First-principles data

interstitial F at a Σ5 (210)[001] symmetric tilt grain boundary in Cu3Au-structured Al3Sc, 1.12 nm² per solute atom / RPBE (remark: not checked against measurements) / segregation energy from an interstitial site in bulk Al3Sc (negative if bound) (most stable site): -1.07 eV